crystal  symmetry  case  functional  result
ZrTa2NbB4  Pmm2, no. 25  -  r2SCAN meta-GGA  density of states within about 0.2 eV of the Fermi energy 0.226 states/eV per atom
InSbNAs  R3m, no. 160  -  SCAN  density of states within about 0.2 eV of the Fermi energy 0.375 states/eV per atom
Li4SrAs2  R-3m, no. 166  -  PET-OMAD-S (machine-learned potential)  volume per atom 19 Å³ per atom
TaNb2Mo5  I4/mmm, no. 139  using the TaW2Mo5 cell parameters  GGA-PBEsol  phonon resistivity ρ_ph perpendicular to c at T = 300 K 4.048 μΩ cm; e-ph resistivity at 300 K (I ∥ c) 4.074 μΩ cm; λ 0.254; electronic mean free path ℓ at 300 K 18.53 nm